compound  symmetry  theory  remark  formation energy [eV per atom]  measured
triclinic Zn2GeSiBiSb3  P1  PET-OMAD-S (machine-learned potential)  -  0.1  -
monoclinic ordered CdSe0.75Te0.25  Cm  DFT (PBEsol)  -  -0.5  -
orthorhombic VInO4  Pnc2  HSE06 hybrid DFT  doubtful: it includes the strain energy of another functional's geometry  -2.1  -
InAl2PAs2  P3m1  HSE06 hybrid DFT  doubtful: it includes the strain energy of another functional's geometry  -0.5  -
trigonal Al3Co2  P-3m1  AM05  -  -0.4  -
KBaAs  F-43m  r2SCAN-L  -  -0.9  -
Zr2SSe2Te  P3m1  DFT-LDA  -  -1.3  -
monoclinic Cu5Ir2  C2/m  PET-OMAD-S (machine-learned potential)  -  0.1  -
trigonal AlPSiS  P3m1  HSE06+D3(BJ)  -  -0.6  -
PbSn2ZnTe4  C2/m  DFT-LDA  -  -0.2  -
hexagonal Al3Ni2  P63/mmc  HSE06 hybrid DFT  doubtful: it includes the strain energy of another functional's geometry  -0.4  Al3Ni2 (P-3m1): formation enthalpy = -67.5 kcal/mol (298 K)
monoclinic BiAs2PS6  Pm  rVV10  -  -0.3  -
orthorhombic Co3FeCa2Si4  C222  DFT-LDA  -  -0.6  -
monoclinic AlSrSiN3  P21  r2SCAN meta-GGA  -  -1.5  -
monoclinic Sn3Zn3Sb4P2  Cm  HSE06 hybrid DFT  doubtful: it includes the strain energy of another functional's geometry  -0.1  -
rhombohedral ordered Cd0.4Hg0.4Zn0.2Te  R3m  DFT (PBEsol)  -  -0.3  -